Computed values

YAuOS (Cmme) (+2% biaxial strain in the (001) plane, other dimensions held) was studied in GGA-PBEsol (remark: doubtful), where its effective mass of electrons equals 0.86 m0. Within PBEsol+DMFT, CoPdB2 (P21/c) (-1% uniaxial strain along [010]) is found to have a maximum long-time d-shell magnetic moment in the paramagnetic phase of 0.175 μB, a maximum equal-time d-shell moment of 1.433 μB and a ratio of the quasiparticle effective mass to the band mass of 1.278. orthorhombic Mg3STe2 (#44) was studied in AK13, where its computed band gap equals 4.4 eV. HgZn6Se7 (R3m) was studied in PET-OMat-S (machine-learned potential), where its min. optical phonon freq. at Γ (imag. as negative) equals 21.66 cm^-1.